First-principles data

reaction Al(CH3CH(CH2)CH3)2(CH2CHCH2)* → Al(CH3CH(CH2)CH3)(CH2CHCH2)* + CH3CH(CH2)CH3* on Al/Rh-terminated RhAl(110) / RPBE//rev-vdW-DF2 (remark: a bond is so stretched that an adsorbate may be little more than its pieces; no saddle was found on the path) / energy of the proposed path's top above the adsorbed reactant 0.35 eV